{"compound": "PtCoNi2Ge2Si2", "space_group": "Pm", "system": "biaxial ε∥ = -1.5%, (010) plane", "method": "DFT-r2SCAN", "density of states within about 0.2 eV of the Fermi energy [states/eV per atom]": 0.280}